[transition-state theory on rev-vdW-DF2//r2SCAN+rVV10] amorphous Si3N4 with surface densities of 4.3 NH2 and 4.3 NH per nm², reaction N-H* + MoO2Cl2 → N-MoO2Cl* + HCl at a full inhibitor layer of butyltrihydroxysilane (bound by Si(nBu)(OH)3 + NH2* → SiC4H11O3* + NH3; 3.4 per nm²), less one molecule per cell,, 10 Pa gas pressure, 1.16 nm² cell (remark: not checked against measurements; an unconfirmed saddle; its edge-sharing tetrahedra may be unusually reactive; one patch of a glass that a learned potential made; the reference layer relaxed to a lower form; the slab has a lower form; with estimated vibrations): E_a(from adsorbed state, 400 °C) in the Arrhenius rate law = 0.30 eV, lg(k/s⁻¹) for the reaction starting from the adsorbed state, 400 °C = 11.0, log10 of the reactive sticking coefficient at 400 °C = -2.2
[transition-state theory on optB88-vdW//r2SCAN+rVV10] amorphous SiO2 with 4.1 OH per nm², reaction O-H* + AlMe2(OiPr) → O-AlMe2* + iPrOH (AlMe2(OiPr) = isopropoxodimethylaluminium) at a full inhibitor layer of acetic acid (bound by AcOH + OH* → C2H3O2* + H2O; 3.4 per nm²), less one molecule per cell,, 1.45 nm² cell, gas at 10 Pa (remark: not checked against measurements; one patch of a glass that a learned potential made; the slab has a lower form; with estimated vibrations): E_a(from adsorbed state, 250 °C) in the Arrhenius rate law = 0.29 eV, lg(k/s⁻¹) for the reaction starting from the adsorbed state, 250 °C = 10.3, log10(k_−1/s⁻¹) for the reverse step at 250 °C = 4.6, E_a,des of the gaseous product at 250 °C (Arrhenius) = 1.12 eV, log10 of the desorption rate constant of the gaseous product in s⁻¹ at 250 °C = 6.2, log10 of the reactive sticking coefficient at 250 °C = 0.0
[transition-state theory on optB88-vdW//r2SCAN+rVV10] amorphous Al2O3 with 7.2×10¹⁴ OH/cm², reaction O-H* + HfCpCl3 → O-Hf(C5H5)Cl2* + HCl (HfCpCl3 = trichloro(cyclopentadienyl)hafnium), 10 Pa gas pressure, 1.11 nm² cell (remark: r2SCAN+rVV10 missed its lab check on sticking probabilities; a higher saddle may lie on the way; a lower path may exist; includes a surface proton's move; one patch of a glass that a learned potential made; other bonds change too; the slab has a lower form; with estimated vibrations): E_a(from adsorbed state, 250 °C) in the Arrhenius rate law = 0.72 eV, lg(k/s⁻¹) for the reaction starting from the adsorbed state, 250 °C = 6.5
[transition-state theory on rev-vdW-DF2//r2SCAN+rVV10] clean Ru(0001) surface, reaction Ta(NtBu)(NMe2)3 → Ta(NtBu)(NMe2)2* + NMe2* (Ta(NtBu)(NMe2)3 = (tert-butylimido)tris(dimethylamido)tantalum) at a full inhibitor layer of aniline (bound by aniline → C6H6N* + ½ H2; 1.9 per nm²), less one molecule per cell,, 10 Pa gas pressure, 1.57 nm² cell (remark: not checked against measurements; with estimated vibrations): E_a(from adsorbed state, 250 °C) in the Arrhenius rate law = 1.11 eV, lg(k/s⁻¹) for the reaction starting from the adsorbed state, 250 °C = 2.4, log10(k_−1/s⁻¹) for the reverse step at 250 °C = 8.7, log₁₀ of the forward reaction rate per surface site (s⁻¹) at 250 °C, back reaction ignored = 2.4
[transition-state theory on rev-vdW-DF2//r2SCAN+rVV10] clean W(110) surface, reaction AlMe2(OiPr) → AlC4H10O* + CH3* (AlMe2(OiPr) = isopropoxodimethylaluminium) at a full inhibitor layer of bis(dimethylamino)dimethylsilane (bound by SiMe2(NMe2)2 → SiC4H12N* + C2H6N*; 1.3 per nm²), 10 Pa gas pressure, 1.48 nm² cell (remark: not checked against measurements; from a constrained structure, not a true saddle; the top may be a constrained point on the way into the layer; with estimated vibrations): E_a(from adsorbed state, 250 °C) in the Arrhenius rate law = 0.74 eV, lg(k/s⁻¹) for the reaction starting from the adsorbed state, 250 °C = 3.6, log10(k_−1/s⁻¹) for the reverse step at 250 °C = 1.9, log₁₀ of the forward reaction rate per surface site (s⁻¹) at 250 °C, back reaction ignored = -5.9